{"formula": "Cd15Zn16AlPTe31", "sg": "Cm, #8", "xc": "HSEsol", "D_calc [g cm⁻³]": 5.75, "decomposition energy ΔEd (compound minus competing phases) [meV per atom]": 28}
{"formula": "Tl2TiO3", "sg": "Pnma, #62", "xc": "DFT-r2SCAN", "D_calc [g cm⁻³]": 7.22, "decomposition energy ΔEd (compound minus competing phases) [meV per atom]": -49, "cohesive energy Ec [eV per atom]": 4.97}
{"formula": "Tl2CuVSe4", "sg": "Fddd", "xc": "r2SCAN+rVV10", "D_calc [g cm⁻³]": 6.59, "decomposition energy ΔEd (compound minus competing phases) [meV per atom]": 29, "cohesive energy Ec [eV per atom]": 3.65}
{"formula": "pseudowollastonite (CaSiO3)", "sg": "C2/c, #15", "xc": "DFT-r2SCAN", "D_calc [g cm⁻³]": 2.92, "decomposition energy ΔEd (compound minus competing phases) [meV per atom]": 17, "cohesive energy Ec [eV per atom]": 6.30, "measured": "CaSiO3 (phase not stated): density 2905 kg/m³"}
{"formula": "KCuIn2S4", "sg": "I-42m, #121", "xc": "DFT-PBEsol", "D_calc [g cm⁻³]": 3.81, "decomposition energy ΔEd (compound minus competing phases) [meV per atom]": 130}
{"formula": "Zn2SiO4", "sg": "I-42d", "xc": "r2SCAN+rVV10", "D_calc [g cm⁻³]": 4.70, "decomposition energy ΔEd (compound minus competing phases) [meV per atom]": -19, "cohesive energy Ec [eV per atom]": 5.06, "measured": "Zn2SiO4 (willemite, R-3): density 3.9 g/cm³"}
{"formula": "Ni4GaSi7", "sg": "R3m, #160", "xc": "DFT-r2SCAN", "D_calc [g cm⁻³]": 5.28, "decomposition energy ΔEd (compound minus competing phases) [meV per atom]": -1, "cohesive energy Ec [eV per atom]": 4.87, "DOS(EF) [per eV per atom]": 0.23}
{"formula": "ScTaO4", "sg": "P2_1/c, #14", "xc": "r2SCAN+rVV10", "D_calc [g cm⁻³]": 6.80, "decomposition energy ΔEd (compound minus competing phases) [meV per atom]": 29, "cohesive energy Ec [eV per atom]": 7.49}
{"formula": "Li3Ca2PN4", "sg": "P2_1, #4", "xc": "DFT-r2SCAN", "D_calc [g cm⁻³]": 2.75, "cohesive energy Ec [eV per atom]": 4.20}
{"formula": "Ag3ScSb2S6", "sg": "P-31c, #163", "xc": "r2SCAN+rVV10", "D_calc [g cm⁻³]": 4.45, "cohesive energy Ec [eV per atom]": 3.73}
{"formula": "K24Ir8O33", "sg": "Fmm2, #42", "xc": "r2SCANh", "D_calc [g cm⁻³]": 4.38, "decomposition energy ΔEd (compound minus competing phases) [meV per atom]": 7}
{"formula": "KW2O5", "sg": "Pnma, #62", "xc": "DFT-r2SCAN", "D_calc [g cm⁻³]": 7.37, "cohesive energy Ec [eV per atom]": 5.91, "DOS(EF) [per eV per atom]": 0.135}
{"formula": "BaSrMg2Ta2N6", "sg": "Amm2, #38", "xc": "DFT-r2SCAN", "D_calc [g cm⁻³]": 6.94, "decomposition energy ΔEd (compound minus competing phases) [meV per atom]": 15, "cohesive energy Ec [eV per atom]": 5.63}
{"formula": "LaYAl2O6", "sg": "Pmn2_1, #31", "xc": "DFT-r2SCAN", "D_calc [g cm⁻³]": 5.92, "decomposition energy ΔEd (compound minus competing phases) [meV per atom]": 26, "cohesive energy Ec [eV per atom]": 6.83}
{"formula": "dimorphite (As4S3)", "sg": "Pnma, #62", "xc": "r2SCAN+rVV10", "D_calc [g cm⁻³]": 3.55, "decomposition energy ΔEd (compound minus competing phases) [meV per atom]": 16, "cohesive energy Ec [eV per atom]": 3.19, "measured": "density 3.6 g/cm³ (dimorphite (II), synthetic)"}
{"formula": "BaSrGeO4", "sg": "Pnma, #62", "xc": "DFT-r2SCAN", "D_calc [g cm⁻³]": 5.46, "cohesive energy Ec [eV per atom]": 5.46}